First-principles data

KMg4Sb3 (R-3m) by r2SCAN+D4 → effective mass of electrons 0.30 mₑ
CaMg2As2 (calcium magnesium arsenide) (P-3m1, trigonal) by r2SCAN → cell parameter a 4.345 Å, lattice constant c 7.122 Å, mass density 3.401 g/cm3, nearest-neighbor distance averaged over all atoms 2.728 Å, average distance from As to its 7 nearest neighbors 2.841 Å; vs lab value: a = 4.34, c = 7.13 Å (Al2CaSi2 type, X-ray diffraction), density 3.4 g/cm³ (Al2CaSi2 type, X-ray density)
cadmium diarsenide (CdAs2) (P4_32_12, tetragonal) by r2SCAN (remark: without LO-TO splitting) → highest optical phonon frequency at Γ 266 cm-1
Mn5As (manganese arsenide) (Cmmm, orthorhombic) by MACE-MPA-0 (machine-learned potential) → Hill shear modulus 66.71 GPa, Hill-averaged Young's modulus 176.2 GPa, Poisson's ratio (Voigt–Reuss–Hill average) 0.321, speed of sound (longitudinal, polycrystalline) 5.495 km/s, speed of sound (shear waves, polycrystal) 2.821 km/s, θD from the mean sound velocity 416.2 K
FeAlO4 (P21/c), on the lattice of RuAlO4 by HSE12s → magnetic moment per atom 0.50 μB/atom
intermetallic HfTiMoPd (P4mm, tetragonal) by WC → density of states within about 0.2 eV of the Fermi energy 0.682 states/eV per atom, average Fermi velocity 3.618 10⁵ m/s
intermetallic Ta4Pd (I4/mmm, tetragonal) by r2SCAN → density of states within about 0.2 eV of the Fermi energy 0.920 states/eV per atom
intermetallic RhAg (Pm-3m, cubic) by TPSS → ΔEf 0.46 eV per atom
C1 Mo1 N1 Nb1 (R3m, rhombohedral) by PBEsol+DMFT → largest persistent d-electron local moment in the paramagnet 0.125 μB, instantaneous d-shell moment (maximum over sites) 1.737 μB, QP mass enhancement 1.124
Br2 Hg1 O2 Sn1 Sr1 (Cm, monoclinic) by PBEsol → Hill shear modulus 16.59 GPa, Hill-averaged Young's modulus 43.52 GPa, Poisson's ratio (Voigt–Reuss–Hill average) 0.312, speed of sound (longitudinal, polycrystalline) 3.083 km/s, speed of sound (shear waves, polycrystal) 1.612 km/s
Hf3Sn (P63/mmc) by LDA → density of states within about 0.2 eV of the Fermi energy 0.728 states/eV per atom
In2GaAl3Sb6 (indium gallium aluminum antimonide) (P-4m2, tetragonal) by PBEsol → lowest zone-center optical phonon frequency (negative if imaginary) 34.32 cm-1, directionally averaged lattice thermal conductivity κL at 300 K 12.17 W/(m K), κL perpendicular to c at 300 K 13.76 W/(m K), lattice thermal conductivity in the c direction at 300 K 9.000 W/(m K), average lattice thermal conductivity of the isotopically pure crystal at 300 K 12.26 W/(m K)
Ta2WVS8 (tantalum tungsten vanadium sulfide) (Pmm2, orthorhombic) by HSE06+D3(BJ) → magnetic moment per atom 0.17 μB/atom
Au1 N1 O3 (R-3c, rhombohedral) by PBEsol → hole effective mass (harmonic mean over directions) 1.450 mₑ
half-Heusler MgPtSn by PBEsol+SOC (remark: without LO-TO splitting) → highest optical phonon frequency at Γ 244 cm-1
K2MgC2O6 (R-3m) by MACE-MPA-0 (machine-learned potential) → atomic volume 12.9 Å³/atom
C54 titanium disilicide, -1% biaxial strain in the (010) plane by HSE06 → calculated bandgap energy 0.00 eV; vs lab value: unstrained TiSi2 (face-centred orthorhombic, Fddd): band gap 0 eV (a metal, no gap)
intermetallic Ag2CuAl (P4/mmm, tetragonal) by OFR2 → density of states within about 0.4 eV of the Fermi energy 0.294 states/eV per atom
Mg1 Se3 Te1 Zn3 (P3m1, trigonal) by PBEsol → lowest zone-center optical phonon frequency (negative if imaginary) 37.41 cm-1, directionally averaged lattice thermal conductivity κL at 300 K 8.917 W/(m K), κL perpendicular to c at 300 K 10.07 W/(m K), lattice thermal conductivity in the c direction at 300 K 6.614 W/(m K), average lattice thermal conductivity of the isotopically pure crystal at 300 K 9.309 W/(m K)
intermetallic LaNi4Sn (Cmmm, orthorhombic) by WC → density of states within about 0.2 eV of the Fermi energy 0.750 states/eV per atom
Y4GaAs5 (Imm2) by PET-OMat-S (machine-learned potential) → ΔEf -0.83 eV per atom
intermetallic LuCoIn5 (P4/mmm, tetragonal) by AM05 → density of states within about 0.2 eV of the Fermi energy 0.360 states/eV per atom
Nb3MoS8 (niobium molybdenum sulfide) (R3m, rhombohedral), +1.5% biaxial strain in the (0001) plane by GFN1-xTB (tight binding) → atomic volume 16.6 Å³/atom
Ga5AlAs6 (gallium aluminum arsenide) (P3m1, trigonal) by optB88-vdW → calculated lowest direct bandgap 0.464 eV